Calculated properties

* Ti3CoIr2Al6 in Cmmm: vdW-DF mean density of states in a window of roughly ±0.4 eV centred on E_F 0.664 states/eV per atom